Simulation summary

Q: What does r²SCAN give for In at the Σ7 (321)[1̄11] STGB of bcc Mo (Mo substitutional site, 2.0 Å off the boundary plane, 1 solute/0.93 nm²) (remark: this method missed its lab check)?
A: The segregation energy relative to a substitutional site in bulk Mo (negative = favorable segregation) is -0.29 eV.